Simulation summary

When the band of the Hf-Cl stretch of Cl bonded to Hf (one mode per cell) at the reacting site after the step B-O-H* + HfCl4 → B-O-HfCl3* + HCl (earlier: BCl3 binds at O-H and loses Cl as HCl, then H2O replaces the grafted group's Cl with OH, releasing HCl (twice)) on α-cristobalite SiO$_2$(101) with a single-silanol density of 4.9 nm⁻² (1.6 nm² cell) is calculated with GGA-PBEsol (remark: not checked against measurements; the product may have lower forms; less sure, as it couples to atoms that were held; rough, from few k-points), the infrared intensity (per cell, summed over both in-plane directions) is 68 km/mol.